With r²SCAN, we obtain for a neutral nitrogen vacancy defect (Vac_N) (site 3 of 3) in Hf3Zr2C2N3 (I4mm, no. 107) (50-atom supercell) a mean outward NN displacement Δr around the defect of 0.069 Å and a displacement d_max of the most displaced host atom of 0.104 Å. With r²SCAN, we obtain for a neutral Ir vacancy (next to 3 Ca and 6 Sn) in CaIrSn (P31m) (27-atom cell) a mean outward NN displacement Δr around the defect of 0.026 Å and a displacement d_max of the most displaced host atom of 0.177 Å. Calculations on a neutral cadmium vacancy defect (Vac_Cd) in LaPdCd (P31m, no. 157) (27-atom supercell) with r²SCAN yield a mean outward NN displacement Δr around the defect of 0.001 Å and a displacement d_max of the most displaced host atom of 0.136 Å. Calculations on a neutral Rh-on-Pd antisite (site 1 of 3) in Ca4RhPd3 (P4/mmm) (32-atom cell) with r²SCAN yield a mean outward NN displacement Δr around the defect of -0.031 Å and a displacement d_max of the most displaced host atom of 0.031 Å. With r²SCAN, we obtain for a neutral arsenic vacancy defect (Vac_As) (site 3 of 3) in ordered Ga0.2Al0.8P0.4As0.6 (R3m, no. 160) (70-atom supercell) a mean outward NN displacement Δr around the defect of -0.214 Å and a displacement d_max of the most displaced host atom of 0.378 Å. With r²SCAN, we obtain for a neutral Sn vacancy (site 2 of 2) in PbCdSn2Se4 (P2/m) (32-atom cell) a mean outward NN displacement Δr around the defect of 0.005 Å and a displacement d_max of the most displaced host atom of 0.263 Å. Calculations on a neutral zinc vacancy defect (Vac_Zn) (next to 8 La, 2 Pt and 4 Zn) in La6PtZn5 (C2/m, no. 12) (36-atom supercell) with r²SCAN yield a mean outward NN displacement Δr around the defect of -0.002 Å and a displacement d_max of the most displaced host atom of 0.104 Å. With r²SCAN, we obtain for a neutral O vacancy (next to 2 Mg and 2 Zn) in MgZn2O3 (I-4m2) (30-atom cell) a mean outward NN displacement Δr around the defect of -0.108 Å and a displacement d_max of the most displaced host atom of 0.274 Å. Calculations on a neutral vanadium-on-molybdenum antisite (site 1 of 2) in VMo2NbS8 (Cm, no. 8) (24-atom supercell) with rVV10 yield a mean outward NN displacement Δr around the defect of -0.040 Å and a displacement d_max of the most displaced host atom of 0.054 Å. Calculations on a neutral germanium vacancy defect (Vac_Ge) (site 1 of 11) in ordered Sn0.0625Ge0.9375 (Amm2, no. 38) (32-atom supercell) with r²SCAN yield a mean outward NN displacement Δr around the defect of -0.277 Å and a displacement d_max of the most displaced host atom of 0.430 Å. With r²SCAN, we obtain for a neutral carbon vacancy defect (Vac_C) (site 2 of 5) in TiMo2Si2C5 (P3m1, no. 156) (40-atom supercell) a mean outward NN displacement Δr around the defect of -0.024 Å and a displacement d_max of the most displaced host atom of 0.387 Å. Calculations on a neutral tungsten vacancy defect (Vac_W) in TaWS2Se2 (R3m, no. 160) (24-atom supercell) with r²SCAN+rVV10 yield a mean outward NN displacement Δr around the defect of 0.033 Å and a displacement d_max of the most displaced host atom of 0.131 Å. Calculations on a neutral yttrium vacancy defect (Vac_Y) (13-fold site) in Y8Ni (P-62m, no. 189) (27-atom supercell) with r²SCAN yield a mean outward NN displacement Δr around the defect of -0.007 Å and a displacement d_max of the most displaced host atom of 0.231 Å. Calculations on a neutral oxygen vacancy defect (Vac_O) in BaLaAl2O6 (Fm-3m, no. 225) (40-atom supercell) with r²SCAN yield a mean outward NN displacement Δr around the defect of 0.178 Å and a displacement d_max of the most displaced host atom of 0.178 Å. Calculations on a neutral indium-on-gold antisite (In_Au) in AuAg2In (P-3m1, no. 164) (36-atom supercell) with r²SCAN yield a mean outward NN displacement Δr around the defect of 0.023 Å and a displacement d_max of the most displaced host atom of 0.027 Å. With r²SCAN, we obtain for a neutral Pd vacancy in PdAu2Zn2 (R-3m) (35-atom cell) (remark: doubtful: the result may have an error that comes from the set-up or the analysis) a mean outward NN displacement Δr around the defect of -0.090 Å. Calculations on a neutral palladium-on-copper antisite (Pd_Cu) (site 3 of 4) in Sc3PdCu8 (P3m1, no. 156) (36-atom supercell) with r²SCAN yield a mean outward NN displacement Δr around the defect of 0.028 Å and a displacement d_max of the most displaced host atom of 0.096 Å. Calculations on a neutral iodine vacancy defect (Vac_I) (site 2 of 2) in AgI (P63mc, no. 186) (32-atom supercell) with r²SCAN+D3(BJ) yield a mean outward NN displacement Δr around the defect of -0.189 Å and a displacement d_max of the most displaced host atom of 0.256 Å. Calculations on a neutral zinc-on-nitrogen antisite (Zn_N) in ZnTiN2 (I-42d, no. 122) (40-atom supercell) with r²SCAN yield a mean outward NN displacement Δr around the defect of 0.294 Å and a displacement d_max of the most displaced host atom of 0.581 Å. With r²SCAN, we obtain for a neutral Sn vacancy in Cs2BaSn2Te4 (C2/m) (27-atom cell) a mean outward NN displacement Δr around the defect of 0.228 Å and a displacement d_max of the most displaced host atom of 0.458 Å. With r²SCAN, we obtain for a neutral hafnium vacancy defect (Vac_Hf) in ordered Hf0.5Zr0.5TiAs (I4mm, no. 107) (30-atom supercell) a mean outward NN displacement Δr around the defect of -0.031 Å and a displacement d_max of the most displaced host atom of 0.039 Å. With r²SCAN, we obtain for a neutral antimony vacancy defect (Vac_Sb) (9-fold site) in K2NaInSb2 (Cmce, no. 64) (24-atom supercell) a mean outward NN displacement Δr around the defect of 0.004 Å and a displacement d_max of the most displaced host atom of 0.303 Å. With r²SCAN, we obtain for a neutral tellurium-on-strontium antisite (Te_Sr) (next to 2 Ge, 3 I and 1 Te) in Sr4GeTeI2 (P2/m, no. 10) (32-atom supercell) a mean outward NN displacement Δr around the defect of 0.160 Å and a displacement d_max of the most displaced host atom of 0.347 Å. With r²SCAN, we obtain for a neutral tantalum-on-platinum antisite (Ta_Pt) (site 2 of 3) in TaRh6Pt5 (Cmmm, no. 65) (36-atom supercell) a mean outward NN displacement Δr around the defect of -0.018 Å and a displacement d_max of the most displaced host atom of 0.089 Å. With r²SCAN, we obtain for a neutral germanium vacancy defect (Vac_Ge) in Fe3GaGe2 (P6/mmm, no. 191) (36-atom supercell) a mean outward NN displacement Δr around the defect of -0.018 Å and a displacement d_max of the most displaced host atom of 0.093 Å. Calculations on a neutral aluminum vacancy defect (Vac_Al) in Sc2Cu3Al (P63/mmc, no. 194) (36-atom supercell) with r²SCAN yield a mean outward NN displacement Δr around the defect of -0.038 Å and a displacement d_max of the most displaced host atom of 0.046 Å. Calculations on a neutral aluminum vacancy defect (Vac_Al) (site 3 of 4) in TiTaPt2Al4 (Pmm2, no. 25) (32-atom supercell) with r²SCAN yield a mean outward NN displacement Δr around the defect of -0.048 Å and a displacement d_max of the most displaced host atom of 0.143 Å. With r²SCAN, we obtain for a neutral Si vacancy in ThCo9Si2 (I41/amd) (24-atom cell) a mean outward NN displacement Δr around the defect of -0.105 Å and a displacement d_max of the most displaced host atom of 0.183 Å. Calculations on a neutral platinum vacancy defect (Vac_Pt) (3-fold site) in Ca3Pt4Si2 (C2/m, no. 12) (27-atom supercell) with r²SCAN yield a mean outward NN displacement Δr around the defect of 0.247 Å and a displacement d_max of the most displaced host atom of 0.358 Å. With r²SCAN, we obtain for a neutral scandium-on-iridium antisite (Sc_Ir) in Sc2IrCo3 (R-3m, no. 166) (24-atom supercell) a mean outward NN displacement Δr around the defect of 0.022 Å and a displacement d_max of the most displaced host atom of 0.088 Å. With PBEsol, we obtain for a neutral manganese vacancy defect (Vac_Mn) (site 1 of 3) in Mn3Fe6CoPt2 (Pmm2, no. 25) (48-atom supercell) (remark: doubtful) a mean outward NN displacement Δr around the defect of -0.036 Å and a displacement d_max of the most displaced host atom of 0.085 Å. Calculations on a neutral silicon vacancy defect (Vac_Si) (next to 1 Nb, 4 Si and 3 Ti) in TiNbSi4 (C2/m, no. 12) (36-atom supercell) with r²SCAN yield a mean outward NN displacement Δr around the defect of -0.011 Å and a displacement d_max of the most displaced host atom of 0.143 Å.